First-principles data

Crystal  System  Theory  Remark  ΔEr (each adsorbed species calculated separately) [eV]
HCOOH(ads) → CHOH(ads) + O(ads) on acetylacetonate-covered Ir(111) (1.9 ligands/nm²)  1.61 nm² cell, acac: acetylacetonate  optB88-vdW//rev-vdW-DF2  not checked against measurements  0.23
HCHO* → HCO* + H* on ethylbenzene-precovered Mo(110) (1.7 molecules/nm²)  1.75 nm² cell, PhEt: ethylbenzene  optB88-vdW//rev-vdW-DF2  not checked against measurements; the search may have missed a lower arrangement of the layer  -0.48